Computed values

Calculations on Si (silicon) [Fd-3m] (one-dimensional strain normal to (110), laterally clamped) with HSE06 on r²SCAN geometries (remark: not checked against measurements; a rough estimate, from a coarse k-mesh) yield an ideal strength under uniaxial strain (estimated at the r2SCAN peak strain) of 25.2 GPa. Calculations on the reaction HfCl4 → HfCl3* + Cl* at a full inhibitor layer of 3-hexyne (bound by hexyne + H* → C6H11*; 2.8 per nm²), less one molecule per cell, on Cu2O(100) with a bridging OH density of 5.6 nm⁻², as a model of the native oxide on Cu (at a gas pressure of 10 Pa, in a 1.43 nm² simulation cell) with transition-state theory on optB88-vdW//r²SCAN+rVV10 (remark: not checked against measurements; from a constrained structure, not a true saddle; the product can fall back, so it assumes a further step that takes 1 s; with estimated vibrations) yield a log10 of the site-normalised net rate (s⁻¹) at 150 °C, parallel reactions not considered of 3.9, a log10 of the site-normalised net rate (s⁻¹) at 250 °C, parallel reactions not considered of 2.3 and a log10 of the site-normalised net rate (s⁻¹) at 350 °C, parallel reactions not considered of 0.0. Calculations on RuCl4 on the Al-terminated (100) surface of RuAl with rev-vdW-DF2 (remark: this method missed its lab check) yield an energy of adsorption (negative = exothermic) of -6.84 eV and a formation energy with Ru(s), HCl(g) and H2(g) as reference states of -4.92 eV. With r2SCAN, we obtain for an In atom (bonded to 5 O; 2.44 Å from the defect) at an O vacancy (charge +2; the missing O was bonded to 1 In and 2 Ga; nearest metals Ga at 2.0 Å, In at 2.4 Å, Ga at 2.6 Å, Zn at 2.6 Å and In at 3.2 Å) in amorphous In-Ga-Zn oxide (In:Ga:Zn = 1:2:1) (remark: such values missed their lab check, which had only other elements; a learned potential made the glass; includes a lasting rearrangement of the glass) a ¹¹⁵In quadrupolar coupling constant C_Q of -248 MHz and an asymmetry ηQ of the quadrupole coupling tensor of 0.84. With HSE06 on r²SCAN geometries, we obtain for an Cu atom dissolved interstitially in amorphous Ge2As3Se5 (charge q = 0, average of all cells) (remark: not checked against measurements; a learned potential made the glass; charge or spin leaves the guest in some cells; the guest binds to a flaw of the glass in some cells) an Em for migration 10 Å away from the lowest-energy site of 0.81 eV. Calculations on the transition state of the gas-phase ligand exchange SiH2I2 + BH3 → SiH3I + BH2I (singlet path) with ωB97X-D3(BJ) yield a r(Si–I) for the bond being broken of 2.65 Å, a MBO(Si–I) for the breaking bond of 0.68, a r(B–H) for the bond being broken of 1.25 Å, a MBO(B–H) for the breaking bond of 0.62, a forming Si–H bond length of 1.82 Å and a Si–H Mayer bond order (forming bond) of 0.31. Calculations on the gas-phase dissociative electron attachment e⁻ + SiF4(py) → SiF3(py)⁻ (as loosely held pieces) + F (py: pyridine) with ωB97M-V//ωB97X-D3(BJ) (remark: not checked against measurements) yield a thermochemical onset at 0 K of 4.46 eV. With RPBE//rev-vdW-DF2, we obtain for *Al(CH3)Br → *Al(CH3) + *Br on Al3Ta(110) (Al-terminated) (remark: this method puts whole depositions too far uphill) an energy of reaction with all species adsorbed separately of 0.32 eV. With r2SCAN, we obtain for a Zn atom (bonded to 4 O; to 5 O without the defect; 2.81 Å from the defect) at interstitial H (charge -1; as H on metal; nearest metals In at 1.9 Å, In at 2.0 Å, Zn at 2.8 Å, In at 2.9 Å and Ga at 3.2 Å) in amorphous indium gallium zinc oxide with an atomic ratio of In:Ga:Zn = 1:4:1 (remark: such values missed their lab check; a learned potential made the glass; usually not the lowest form at this charge) a zinc-67 quadrupolar coupling C_Q of 23.4 MHz and an asymmetry ηQ of the quadrupole coupling tensor of 0.55. With r²SCAN+rVV10, we obtain for SiMe3Cl adsorbed on bare Si0.5Ge0.5(100), with buckled dimers (p(2×2)) (molecular adsorbate, areal density 0.82 nm⁻²) (remark: one random arrangement of the alloy; at best metastable, as a reacted form is lower in r2SCAN+rVV10) a deformation energy of the surface of 0.12 eV, an adsorbate strain energy (distortion/interaction analysis) of 0.08 eV, a ΔE_int of the deformed adsorbate and slab of -0.88 eV and a nonlocal dispersion component of E_ads of -0.34 eV. With r²SCAN+rVV10//rev-vdW-DF2, we obtain for the reaction CH2CH* → CH2C* + H* on Si-terminated C49-TiSi2(021) (axes a < c < b) (remark: not checked against measurements) an energy of reaction with all species adsorbed separately of 0.17 eV. With PBE0-D3(BJ)/SMD//B3LYP-D4, we obtain for OH⁻ attack on a Si(OH)3-OSi(OH)3 cluster representing SiO2 with Si–O bond rupture in aqueous medium (explicit solvation by 6 further H2O, 1 mol dm⁻³ etchant, by an associative mechanism) (remark: this method missed its lab check) an overall free-energy barrier ΔG‡ (25 °C, largest climb from the reactants or any earlier minimum) of 65.8 kJ/mol and a log10(k_Eyring/s⁻¹) per bond at 25 °C with 1 mol/L etchant of 1.3.